Calculated properties

Formula, Space group, Functional, Depth of absorption at 30.4 nm by TDDFT [nm], Depth of absorption at 58.4 nm by TDDFT [nm], Reflectance at 30.4 nm by TDDFT [%], Reflectance at 58.4 nm by TDDFT [%], Depth of absorption at 30.4 nm over that at 58.4 nm
rock-salt MgS, Fm-3m, DFT (LDA), 762.9, 25.4, 0.12, 7.1, 30.0